Calculated properties

compound  symmetry  system  experimental value  method  remark  result
CaCuOS  Pmmm  at 20 GPa  -  PBE+D3(BJ)  -  density of states within about 0.2 eV of the Fermi energy 0.256 states/eV per atom; average Fermi velocity 6.012 10⁵ m/s
D03 Fe3Ni  -  under an applied pressure of 9 GPa  -  r²SCAN  -  density of states within about 0.2 eV of the Fermi energy 0.718 states/eV per atom; average Fermi velocity 3.325 10⁵ m/s; electron spin polarization in an energy window around E_F -64.49 %; maximum atom-resolved spin moment 2.886 Bohr magnetons
monoclinic Cr3Se4  -  ε = +1.6% along [010], all other strain components zero  unstrained Cr3Se4 (C2/m): ordered moment = 4 μB (for Cr, 4.2 K, Cr I site)  PBE  -  density of states within about 0.2 eV of the Fermi energy 0.323 states/eV per atom; electron spin polarization in an energy window around E_F 89.76 %; maximum atom-resolved spin moment 3.398 Bohr magnetons; elastic strain energy 1.655 meV per atom; uniaxial stress σ (positive in tension) 1.784 GPa
intermetallic MoCo2  Fd-3m, No. 227  -  -  PBEsol  -  density of states within about 0.2 eV of the Fermi energy 1.654 states/eV per atom; electron spin polarization in an energy window around E_F -20.66 %; maximum atom-resolved spin moment 0.595 Bohr magnetons
barium lanthanum zirconium oxide (BaLaZr2O6)  Fm-3m, No. 225  -  -  r²SCAN  doubtful  density of states within about 0.2 eV of the Fermi energy 0.405 states/eV per atom
Ta2AsP  Imm2  -1.5% biaxial strain in the (001) plane  -  PBE  -  density of states within about 0.2 eV of the Fermi energy 0.136 states/eV per atom; elastic strain energy 8.585 meV per atom; half-trace of the in-plane stress tensor (compression negative) -5.479 GPa
intermetallic AgInSn  Cm, No. 8  keeping the CuInSn lattice  -  PBEsol  -  density of states within about 0.2 eV of the Fermi energy 0.327 states/eV per atom; average Fermi velocity 11.34 10⁵ m/s
platinum cobalt silicide (PtCoSi)  Pm, No. 6  -  -  r²SCAN  -  density of states within about 0.2 eV of the Fermi energy 0.426 states/eV per atom; electron spin polarization in an energy window around E_F -50.15 %; maximum atom-resolved spin moment 1.352 Bohr magnetons
Pt3SSe3Te2  P3m1  +0.5% biaxial strain in the (0001) plane  -  PBE+D3(BJ)  doubtful  density of states within about 0.2 eV of the Fermi energy 0.302 states/eV per atom
Heusler Ni2MnSn  -  -  -  PBEsol  -  density of states within about 0.2 eV of the Fermi energy 0.648 states/eV per atom; average Fermi velocity 4.448 10⁵ m/s; electron spin polarization in an energy window around E_F -28.41 %; maximum atom-resolved spin moment 3.477 Bohr magnetons
tantalum niobium tungsten carbide (TaNb2WC4)  Pmm2, No. 25  +4.5% isotropic strain within the (001) plane  -  PBEsol  -  density of states within about 0.2 eV of the Fermi energy 0.704 states/eV per atom; elastic strain energy 87.74 meV per atom; half-trace of the in-plane stress tensor (compression negative) 26.20 GPa
CsCl-type AuZn  -  -  -  LDA  -  density of states within about 0.2 eV of the Fermi energy 0.233 states/eV per atom; average Fermi velocity 15.28 10⁵ m/s